{"compound": "amorphous ternary oxide containing indium and gallium in a mole ratio of 2 to 1", "system": "In atom (bonded to 5 O; 3.13 Å from the defect) at interstitial H (charge +1; as a hydroxyl; nearest metals Ga at 2.3 Å, Ga at 2.5 Å, In at 2.7 Å, In at 3.1 Å and In at 3.3 Å)", "method": "DFT-r2SCAN", "remark": "not checked against measurements; a learned potential made the glass; includes a lasting rearrangement of the glass; without the cell's charged background, about 0.2 eV higher per unit of positive charge; with the core hole its sign may differ", "In 1s binding energy shift without final-state effects, relative to the In average in the defect-free film [eV]": -0.20, "initial-state chemical shift of the In 1s XPS binding energy from the same atom's defect-free value [eV]": -0.07}
{"compound": "titanium disilicide", "space_group": "Cmcm", "system": "randomly distributed Ti vacancies, 6.1 defects per 100 lattice sites, i.e. 18% of the Ti sublattice", "method": "LDA on PBEsol geometries", "g(EF), electronic density of states per atom at the Fermi level [states/(eV atom)]": 0.33}
{"compound": "beta-silicon nitride", "system": "interstitial As (Asᵢ), q = +2, S = 1/2, no electron-phonon scattering, defect density 1e20 cm⁻³, orientational average", "method": "HSE06 (partly with r2SCAN force constants) + T-matrix and Boltzmann transport", "remark": "the same calculation in r2SCAN missed its lab check on dopants that give free carriers; the defect's scattering is probably a little low; leaves out scattering by the defect's spin or reorientation; this method makes the pure crystal's conductivity far too high; rough, as an atom is too loosely held to be harmonic", "1/κ_defective − 1/κ_pristine at 300 K [m K/kW]": 3.4}
{"compound": "gaseous c-C5H10", "system": "name: cyclopentane", "method": "ωB97X-D3(BJ)", "Hirshfeld (stockholder) charge of each CH₂ group [e]": 0.00}
{"compound": "a-InGaZnO (In:Ga:Zn = 1:1:2)", "system": "O atom (bonded to 2 In and 1 Ga; 3.75 Å from the defect) at an O vacancy holding one H (charge -1; as H on metal; the missing O was bonded to 2 In and 2 Zn; nearest metals In at 1.7 Å, Zn at 1.9 Å, Zn at 2.0 Å, Zn at 2.6 Å and Zn at 3.3 Å)", "method": "LAK on r2SCAN geometries", "remark": "such values missed their lab check; a learned potential made the glass; it may ionize in a larger cell; metals trap two of the electrons, and in HSE06 such forms are almost never as stable as charge +1; includes a lasting rearrangement of the glass", "electric quadrupole coupling constant C_Q of the O-17 nucleus [MHz]": 3.29}
{"compound": "low-k organosilicate glass (SiCOH) with a 1:1 CH3:Si ratio (Si₂₂C₂₂O₃₃H₆₆ supercell)", "system": "reaction Si-O + HBr → Si-Br + H-O of one molecule with one Si-O bond, transition structure for one 1.63 Å bond taken as typical, between an attacked Si with 3 O and 1 C nearest neighbours and a leaving O with 2 Si at 148° to the bond", "method": "r2SCAN+rVV10", "remark": "the glass is a bond-switching model", "QTAIM charge of the attacked Si center [e]": 2.97, "Bader charge of the leaving oxygen [e]": -1.47, "net Bader charge on the reacting molecule's Br [e]": -0.67, "partial charge (Bader) on the transferred H [e]": 0.64}
{"compound": "zincblende Si₀.₅Ge₀.₅", "system": "P-O pair (P(Ge)–Oᵢ), ordered alloy, charge state +1", "method": "DFT-r2SCAN", "remark": "such values missed their lab check; one k-point can split like atoms by about 0.3 eV; the frozen core may make Si's shifts 10 to 20% too large", "initial-state ΔBE(Si 2p) vs. defect-free crystal (single atom at r = 1.4 Å from defect center) [eV]": 0.81, "ΔEB(Si 2p) relative to the perfect crystal (initial state, mean of 2 atoms 2.7 Å from the defect centre) [eV]": 0.79, "initial-state ΔBE(Si 2p) vs. defect-free crystal (single atom at r = 3.5 Å from defect center) [eV]": 0.61, "ΔEB(Si 2p) relative to the perfect crystal (initial state, mean of 2 atoms 3.9 Å from the defect centre) [eV]": 0.08, "initial-state ΔBE(Si 2p) vs. defect-free crystal (single atom at r = 4.9 Å from defect center) [eV]": 0.14}
{"compound": "α-cristobalite SiO2(101) with 4.9 single silanols per nm²", "system": "surface O atom (bonded to Si, and to Hf of the adsorbate; 0.3 Å below the adsorbate-free surface's top heavy atom) beside the adsorbed product of the step Hf-O-H* + LaCp3 → Hf-O-La(C5H5)2* + CpH (earlier: HfCl4 binds at O-H and loses Cl as HCl, then H2O replaces the grafted group's Cl with OH, releasing HCl (three times)), coverage 0.61 per nm²", "method": "HSE06 ΔSCF on r2SCAN+rVV10 geometries", "remark": "its lab check passed, but had no case like this; the product may have lower forms", "O 1s core-level binding energy (CLBE, from the surface's pre-adsorption vacuum level, aligned to one measured peak) [eV]": 537.14, "EB(O 1s) − EB(substrate O 1s) [eV]": -0.81}
{"compound": "elementary step CH₃CH₂I* → CH₂CH₂I* + H* on CH₃-covered Ru(0001) with 5.9 preadsorbed CH₃ per nm²", "system": "supercell area of 1.02 nm²", "method": "harmonic transition-state theory on r2SCAN+rVV10//rev-vdW-DF2", "remark": "the same calculation in rev-vdW-DF2 missed its lab check on clean surfaces' barriers; the saddle is mainly another motion than the bond's breaking; further bonds break past the saddle", "decadic logarithm of the forward rate coefficient in s⁻¹ at 200 °C": 11.8, "decadic logarithm of the forward rate coefficient in s⁻¹ at 300 °C": 11.8, "decadic logarithm of the forward rate coefficient in s⁻¹ at 400 °C": 11.9}
{"compound": "electron-impact fragmentation of CoOCl₂ gas into the cation CoOCl⁺ and the atomic anion Cl⁻", "method": "ωB97M-V//ωB97X-D3(BJ)", "remark": "not checked against measurements; a ground state's spin is unsure", "thermochemical threshold Eth(0 K) [eV]": 9.16}
{"compound": "molybdenum disilicide", "space_group": "I4/mmm", "system": "C11b-type structure, compressive loading in the [001] direction, uniaxial stress state", "method": "DFT-PBEsol", "remark": "past the first instability in r2SCAN", "compressive Cauchy stress at a compressive strain of 18% [GPa]": 148.7, "compressive Cauchy stress at a compressive strain of 20% [GPa]": 177.5, "compressive Cauchy stress at a compressive strain of 22% [GPa]": 215.8, "compressive Cauchy stress at a compressive strain of 24% [GPa]": 259.0, "compressive Cauchy stress at a compressive strain of 26% [GPa]": 307.3, "compressive Cauchy stress at a compressive strain of 28% [GPa]": 361.0}
{"compound": "cyclo[CH₂CH₂CH₂CH₂CH₂CH]* + * → cyclo[CH₂CH₂CH₂CH₂CHCH]* + H* over Ir(111)", "method": "RPBE//rev-vdW-DF2", "energy barrier for the surface reaction from the adsorbed initial state [eV]": 0.53}
{"compound": "the reaction Al(CH3)2F* → Al(CH3)F* + CH3* on Al/Ir-terminated IrAl(110)", "method": "harmonic transition-state theory on rev-vdW-DF2", "remark": "this method missed its lab check on barriers", "decadic logarithm of the forward rate coefficient in s⁻¹ at 200 °C": 11.4, "decadic logarithm of the forward rate coefficient in s⁻¹ at 300 °C": 11.7, "decadic logarithm of the forward rate coefficient in s⁻¹ at 400 °C": 12.0, "log10(k_rev/s⁻¹) at 300 °C, per site at unit coverages": 8.6, "base-10 logarithm of the reactive sticking coefficient at 300 °C": 0.0}
{"compound": "indium gallium zinc oxide", "space_group": "R3m", "system": "O vacancy, neutral defect at the Ga1In3-coordinated O site, ordered configuration", "method": "DFT-r2SCAN", "remark": "a lower structure may have been missed; this charge state may not be the stable one", "vacancy–In distance (3 nearest In atoms) [angstrom]": 2.14, "separation between the vacancy site and its nearest Ga neighbour [angstrom]": 2.20}
{"compound": "amorphous ternary oxide containing gallium and zinc in a mole ratio of 1 to 5", "system": "O atom (neighbours Ga at 1.85 Å (which has 3 O), Ga at 1.93 Å (5 O), Zn at 2.10 Å (4 O), Zn at 2.20 Å (4 O); 2.34 Å from the defect) at an O vacancy holding one H (charge 0; as H on metal; the missing O was bonded to 1 Ga and 3 Zn; nearest metals Ga at 1.7 Å, Zn at 2.1 Å, Zn at 2.1 Å, Zn at 2.5 Å and Ga at 3.2 Å)", "method": "DFT-r2SCAN", "remark": "a learned potential made the glass; this form is never the stable one in HSE06", "s-orbital spin population in the atom's PAW sphere [electrons]": 0.007, "p contribution to the atom's net spin in its projector augmented-wave (PAW) sphere [electrons]": 0.066}
{"compound": "Al₉Rh₂", "space_group": "P2₁/c", "system": "r2SCAN-relaxed structure, a < b < c", "method": "LAK + Boltzmann transport with a constant relaxation time", "remark": "the same calculation in r2SCAN missed its lab check on Hall coefficients for a constant mean free path", "ordinary Hall effect (OHE) coefficient averaged over orientations at 295 K (weak field, negative for electrons) [×10⁻¹⁰ m³/C]": 2.60}